Calculated properties

| Compound | Case | Method | Remark | A_iso(¹⁷O) [MHz] | ¹⁷O hyperfine principal value (smallest in magnitude) [MHz] | Intermediate-magnitude principal value of the ¹⁷O hyperfine tensor [MHz] | ¹⁷O hyperfine tensor eigenvalue of greatest magnitude [MHz] |
|---|---|---|---|---|---|---|---|
| InGaZnO₄ in the amorphous state | O atom (neighbours Ga at 1.86 Å (which has 4 O), Zn at 2.07 Å (4 O), Ga at 2.18 Å (5 O), In at 2.27 Å (5 O); 2.53 Å from the defect) at an O vacancy (charge +1; the missing O was bonded to 1 In, 1 Ga and 1 Zn; nearest metals Ga at 1.8 Å, In at 2.1 Å, Zn at 2.7 Å, Zn at 3.0 Å and Ga at 3.4 Å) | DFT (r2SCAN) | not checked against measurements; a learned potential made the glass; this form is never the stable one in HSE06 | -101 | -88.0 | -88.0 | -127 |